With r2SCAN meta-GGA, we obtain for tetragonal Ba$_5$Hf$_4$N$_{10}$Nb (P4/n, tetragonal) a density of 7.66 g/cc, a decomposition energy (negative if stable) of 26 meV per atom, an atomization energy per atom of 5.99 eV per atom and a N(E$_F$) of 0.18 per eV per atom. Calculations on AlRhO3 (R-3) with r2SCAN meta-GGA yield a density of 6.14 g/cc, a decomposition energy (negative if stable) of 103 meV per atom and an atomization energy per atom of 5.53 eV per atom. Calculations on TiNb10VB24 (P-6m2) with r2SCAN meta-GGA yield a density of 6.55 g/cc, a decomposition energy (negative if stable) of 8 meV per atom, an atomization energy per atom of 6.96 eV per atom and a N(E$_F$) of 0.34 per eV per atom. With r²SCAN+rVV10, we obtain for InS (R3m) a density of 4.63 g/cc, a decomposition energy (negative if stable) of 14 meV per atom and an atomization energy per atom of 3.55 eV per atom. Experiment gives InS (orthorhombic, Pnnm) a density of 5.2 g/cm³ (298 K). With r²SCAN+rVV10, we obtain for Ag (C2/m) (no spin) a density of 9.65 g/cc, an atomization energy per atom of 3.09 eV per atom and a N(E$_F$) of 0.292 per eV per atom. Experimentally, Ag (Fm-3m) has a density of 10.5 g/cm³ (bulk) and a cohesive energy of 2.96 eV per atom (0 K). Calculations on hexagonal LiS$_6$Ta$_3$ (P6$_3$22, hexagonal) with r2SCAN meta-GGA yield a density of 6.50 g/cc, a decomposition energy (negative if stable) of -10 meV per atom, an atomization energy per atom of 5.66 eV per atom and a N(E$_F$) of 0.42 per eV per atom. With r²SCAN+rVV10, we obtain for cubic GaLiRuSn (F$\bar{4}$3m, cubic) a density of 8.08 g/cc, a decomposition energy (negative if stable) of 135 meV per atom, an atomization energy per atom of 3.94 eV per atom and a N(E$_F$) of 0.57 per eV per atom. Calculations on tetragonal B$_2$Mo$_3$Si (I$\bar{4}$m2, tetragonal) with r2SCAN meta-GGA yield a density of 8.13 g/cc, an atomization energy per atom of 6.13 eV per atom and a N(E$_F$) of 0.374 per eV per atom. Calculations on monoclinic GaRh$_2$Ti (C2/m, monoclinic) with DFT (PBEsol) yield a density of 9.67 g/cc and a N(E$_F$) of 0.30 per eV per atom. Calculations on tetragonal Ag$_2$F$_6$Te (P4$_2$/mnm, tetragonal) with r²SCAN+rVV10 yield a density of 5.03 g/cc, a decomposition energy (negative if stable) of 114 meV per atom and an atomization energy per atom of 3.27 eV per atom. With r²SCAN+rVV10, we obtain for eulytine-type BGO a density of 7.22 g/cc, a decomposition energy (negative if stable) of -8 meV per atom and an atomization energy per atom of 4.63 eV per atom. When it is measured, the density is 7.13 g/cm³ (298 K). With HSEsol, we obtain for rhombohedral Ag$_3$In$_4$O$_8$ (R$\bar{3}$m, rhombohedral) a density of 6.64 g/cc and a decomposition energy (negative if stable) of 135 meV per atom. Calculations on tetragonal LiNa$_2$Pd$_2$ (I4/mmm, tetragonal) with r2SCAN meta-GGA yield a density of 4.69 g/cc, a decomposition energy (negative if stable) of 86 meV per atom, an atomization energy per atom of 2.53 eV per atom and a N(E$_F$) of 0.26 per eV per atom. Calculations on tetragonal C$_2$TiW (I4$_1$/amd, tetragonal) with r2SCAN meta-GGA yield a density of 10.46 g/cc, a decomposition energy (negative if stable) of 111 meV per atom, an atomization energy per atom of 7.47 eV per atom and a N(E$_F$) of 0.38 per eV per atom. With r2SCAN meta-GGA, we obtain for monoclinic B$_{30}$Ni$_{31}$ (C2/m, monoclinic) a density of 7.14 g/cc, an atomization energy per atom of 5.59 eV per atom and a N(E$_F$) of 0.309 per eV per atom. Calculations on Hf3NbC4 (P63/mmc) with r2SCAN meta-GGA yield a density of 11.56 g/cc, a decomposition energy (negative if stable) of 63 meV per atom, an atomization energy per atom of 7.92 eV per atom and a N(E$_F$) of 0.21 per eV per atom.